According to HSE06, Au2Bi3 (P6_3/mmc, No. 194) has a DOS within ~0.4 eV of EF of 0.337 states/eV per atom.

According to r2SCAN, the (100) surface of IrGa2O6 (Pnnm, No. 58) (film thickness 9.0 Å) has an avg. NN distance rNN of 1.892 Å, a slab thickness between the outermost nuclei of 8.680 Å and a minimum nearest-neighbour distance of 1.831 Å.

According to r2SCAN+D3(BJ), a sheet of Sb4S2SeTe3 (Cm) (1 layer) (remark: doubtful) has a conduction-band effective mass of 0.51 m0.

At the HSE06 level, the (110) surface of VW3Cr4 (P4/mmm, No. 123) (film thickness 6.3 Å) shows a WF of 4.9 eV.